With r2SCAN+rVV10 shifted to the HSE06 gap, we obtain for C$_{13}$H$_9$BF$_2$N$_2$O (space group Cc) a calculated onset above band gap of 0.00 eV, an onset of direct absorption at 10 per μm of 2.36 eV, a direct absorption at 589 nm of 0.00 per μm and an efficiency of an ideal solar cell 0.5 μm thick by direct absorption of 15.5 %.
Calculations on Li$_3$SrCrN$_3$ (space group R-3) with r2SCAN shifted to the HSE06 gap yield a calculated onset above band gap of 0.02 eV, an onset of direct absorption at 10 per μm of 1.91 eV and an efficiency of an ideal solar cell 0.5 μm thick by direct absorption of 24.9 %.
With r2SCAN+U+rVV10 shifted to the HSE06 gap, we obtain for Ti$_3$SeBr$_4$Cl$_3$ (space group P3) a calculated onset above band gap of 0.14 eV, an onset of direct absorption at 10 per μm of 2.53 eV, a direct absorption at 589 nm of 0.00 per μm and an efficiency of an ideal solar cell 0.5 μm thick by direct absorption of 13.1 %.
Calculations on CrTiO$_4$ (space group C2/m) with r2SCAN+U shifted to the HSE06 gap yield a calculated onset above band gap of 0.16 eV, an onset of direct absorption at 10 per μm of 2.34 eV, a direct absorption at 589 nm of 0.00 per μm and an efficiency of an ideal solar cell 0.5 μm thick by direct absorption of 16.0 %.
Calculations on KNbS$_3$ (space group P2$_1$/m) with r2SCAN+rVV10 shifted to the HSE06 gap yield a calculated onset above band gap of 0.11 eV, an onset of direct absorption at 10 per μm of 1.69 eV, a direct absorption at 589 nm of 19 per μm and an efficiency of an ideal solar cell 0.5 μm thick by direct absorption of 28.9 %.
With r2SCAN shifted to the HSE06 gap, we obtain for SrCuSbOSe$_2$ (space group P2$_1$/m) a calculated onset above band gap of 0.15 eV, an onset of direct absorption at 10 per μm of 2.25 eV and an efficiency of an ideal solar cell 0.5 μm thick by direct absorption of 20.4 %.
With r2SCAN+rVV10 shifted to the HSE06 gap, we obtain for Ba2CeNpS6 (space group P21/c) a calculated onset above band gap of 0.19 eV, an onset of direct absorption at 10 per μm of 2.35 eV, a direct absorption at 589 nm of 0.00 per μm and an efficiency of an ideal solar cell 0.5 μm thick by direct absorption of 16.5 %.
Calculations on RbCeTeS (space group R3m) with r2SCAN+rVV10 shifted to the HSE06 gap yield a calculated onset above band gap of 0.12 eV, an onset of direct absorption at 10 per μm of 3.90 eV, a direct absorption at 589 nm of 0.00 per μm and an efficiency of an ideal solar cell 0.5 μm thick by direct absorption of 8.2 %.
Calculations on Ca$_3$SbP (space group C2/m) with r2SCAN+rVV10 shifted to the HSE06 gap yield a calculated onset above band gap of 0.60 eV, an onset of direct absorption at 10 per μm of 2.34 eV, a direct absorption at 589 nm of 1.7 per μm and an efficiency of an ideal solar cell 0.5 μm thick by direct absorption of 19.2 %.
Calculations on Cs$_3$K$_2$P$_4$ (space group C2/m) with r2SCAN+rVV10 shifted to the HSE06 gap yield a calculated onset above band gap of 0.30 eV, an onset of direct absorption at 10 per μm of 0.90 eV, a direct absorption at 589 nm of 5.4 per μm and an efficiency of an ideal solar cell 0.5 μm thick by direct absorption of 15.5 %.
Calculations on AgMg$_5$O$_6$ (space group C2/m) with r2SCAN shifted to the HSE06 gap yield a calculated onset above band gap of 0.07 eV, an onset of direct absorption at 10 per μm of 2.19 eV, a direct absorption at 589 nm of 0.00 per μm and an efficiency of an ideal solar cell 0.5 μm thick by direct absorption of 13.4 %.
Calculations on K$_2$BiSbS$_4$ (space group P2/m) with r2SCAN+rVV10 shifted to the HSE06 gap yield a calculated onset above band gap of 0.71 eV, an onset of direct absorption at 10 per μm of 2.95 eV, a direct absorption at 589 nm of 0.19 per μm and an efficiency of an ideal solar cell 0.5 μm thick by direct absorption of 11.7 %.
With r2SCAN+rVV10 shifted to the HSE06 gap, we obtain for Rb$_5$O$_2$Cl (space group I4/mcm) a calculated onset above band gap of 0.13 eV, an onset of direct absorption at 10 per μm of 3.42 eV, a direct absorption at 589 nm of 0.00 per μm and an efficiency of an ideal solar cell 0.5 μm thick by direct absorption of 12.0 %.
With r2SCAN shifted to the HSE06 gap, we obtain for PbYCuSe$_2$S (space group Cmcm) a calculated onset above band gap of 0.18 eV, an onset of direct absorption at 10 per μm of 2.96 eV, a direct absorption at 589 nm of 0.00 per μm and an efficiency of an ideal solar cell 0.5 μm thick by direct absorption of 11.0 %.
Calculations on ZrSnS$_3$ (space group P2$_1$/m) with r2SCAN+rVV10 shifted to the HSE06 gap yield a calculated onset above band gap of 0.25 eV, an onset of direct absorption at 10 per μm of 1.90 eV and an efficiency of an ideal solar cell 0.5 μm thick by direct absorption of 13.8 %.
With r2SCAN shifted to the HSE06 gap, we obtain for Li$_3$Cr$_2$PuS$_6$ (space group C2/m) a calculated onset above band gap of 0.29 eV, an onset of direct absorption at 10 per μm of 1.99 eV, a direct absorption at 589 nm of 9.9 per μm and an efficiency of an ideal solar cell 0.5 μm thick by direct absorption of 20.4 %.
With r2SCAN+rVV10 shifted to the HSE06 gap, we obtain for AgHgCl (space group Pmn21) a calculated onset above band gap of 0.41 eV, an onset of direct absorption at 10 per μm of 1.17 eV, a direct absorption at 589 nm of 45 per μm and an efficiency of an ideal solar cell 0.5 μm thick by direct absorption of 4.6 %.
With r2SCAN shifted to the HSE06 gap, we obtain for LaTaON2 (space group P21/c) a calculated onset above band gap of 0.38 eV, an onset of direct absorption at 10 per μm of 2.94 eV, a direct absorption at 589 nm of 0.00 per μm and an efficiency of an ideal solar cell 0.5 μm thick by direct absorption of 8.6 %.
Calculations on Tl$_2$PaU$_2$S$_6$ (space group C2/m) with r2SCAN+rVV10 shifted to the HSE06 gap yield a calculated onset above band gap of 0.00 eV, an onset of direct absorption at 10 per μm of 1.18 eV, a direct absorption at 589 nm of 15 per μm and an efficiency of an ideal solar cell 0.5 μm thick by direct absorption of 32.9 %.
With r2SCAN+rVV10 shifted to the HSE06 gap, we obtain for Na2CeBr6 (space group R-3) a calculated onset above band gap of 0.25 eV, an onset of direct absorption at 10 per μm of 3.00 eV, a direct absorption at 589 nm of 0.00 per μm and an efficiency of an ideal solar cell 0.5 μm thick by direct absorption of 5.4 %.
With r2SCAN+U shifted to the HSE06 gap, we obtain for ZnCoO3 (space group C2/c) a calculated onset above band gap of 0.02 eV, an onset of direct absorption at 10 per μm of 2.31 eV, a direct absorption at 589 nm of 2.4 per μm and an efficiency of an ideal solar cell 0.5 μm thick by direct absorption of 23.5 %.
Calculations on SmTbN$_2$ (space group R-3m) with r2SCAN shifted to the HSE06 gap (remark: 4f levels left out) yield a calculated onset above band gap of 0.30 eV, an onset of direct absorption at 10 per μm of 1.06 eV, a direct absorption at 589 nm of 23 per μm and an efficiency of an ideal solar cell 0.5 μm thick by direct absorption of 18.8 %.
Calculations on BiAuOS (space group P2$_1$) with r2SCAN shifted to the HSE06 gap yield a calculated onset above band gap of 0.18 eV, an onset of direct absorption at 10 per μm of 2.77 eV, a direct absorption at 589 nm of 0.69 per μm and an efficiency of an ideal solar cell 0.5 μm thick by direct absorption of 18.1 %.
Calculations on Li$_2$TlBi$_3$S$_6$ (space group C2/m) with r2SCAN shifted to the HSE06 gap + SOC yield a calculated onset above band gap of 0.24 eV, an onset of direct absorption at 10 per μm of 1.83 eV, a direct absorption at 589 nm of 23 per μm and an efficiency of an ideal solar cell 0.5 μm thick by direct absorption of 8.0 %.
Calculations on Ag$_6$SeSF$_2$ (space group P1) with r2SCAN shifted to the HSE06 gap yield a calculated onset above band gap of 0.61 eV, an onset of direct absorption at 10 per μm of 2.48 eV, a direct absorption at 589 nm of 3.7 per μm and an efficiency of an ideal solar cell 0.5 μm thick by direct absorption of 14.9 %.
With r2SCAN+U+rVV10 shifted to the HSE06 gap, we obtain for MnIn$_5$Br$_8$ (space group R3m) a calculated onset above band gap of 0.67 eV, an onset of direct absorption at 10 per μm of 1.36 eV, a direct absorption at 589 nm of 3.4 per μm and an efficiency of an ideal solar cell 0.5 μm thick by direct absorption of 9.8 %.
With r2SCAN shifted to the HSE06 gap, we obtain for Rb3NbF7 (space group Cm) a calculated onset above band gap of 2.47 eV, an onset of direct absorption at 10 per μm of 7.92 eV, a direct absorption at 589 nm of 0.00 per μm and an efficiency of an ideal solar cell 0.5 μm thick by direct absorption of 0.7 %.
With r2SCAN+rVV10 shifted to the HSE06 gap, we obtain for TlAuBr$_6$ (space group P-1) a calculated onset above band gap of 0.23 eV, an onset of direct absorption at 10 per μm of 2.37 eV, a direct absorption at 589 nm of 0.059 per μm and an efficiency of an ideal solar cell 0.5 μm thick by direct absorption of 16.5 %.
Calculations on NH$_4$AgWS$_4$ (space group I-4) with r2SCAN+rVV10 shifted to the HSE06 gap yield a calculated onset above band gap of 0.31 eV, an onset of direct absorption at 10 per μm of 2.81 eV, a direct absorption at 589 nm of 0.00 per μm and an efficiency of an ideal solar cell 0.5 μm thick by direct absorption of 6.6 %.
With r2SCAN shifted to the HSE06 gap + SOC, we obtain for SbTeAt (space group P3m1) a calculated onset above band gap of 0.03 eV, an onset of direct absorption at 10 per μm of 1.00 eV, a direct absorption at 589 nm of 52 per μm and an efficiency of an ideal solar cell 0.5 μm thick by direct absorption of 8.7 %.
Calculations on Bi$_2$Se$_2$S (space group Pnma) with r2SCAN shifted to the HSE06 gap + SOC yield a calculated onset above band gap of 0.09 eV, an onset of direct absorption at 10 per μm of 1.55 eV, a direct absorption at 589 nm of 37 per μm and an efficiency of an ideal solar cell 0.5 μm thick by direct absorption of 28.7 %.
With r2SCAN shifted to the HSE06 gap, we obtain for Na$_3$AlCr$_2$Se$_6$ (space group C2/m) a calculated onset above band gap of 0.31 eV, an onset of direct absorption at 10 per μm of 2.45 eV, a direct absorption at 589 nm of 1.2 per μm and an efficiency of an ideal solar cell 0.5 μm thick by direct absorption of 17.1 %.